[r²SCAN] trigonal intermetallic Pd₂CuAl₃ (space group No. 164): g(EF) = 0.21 per eV per atom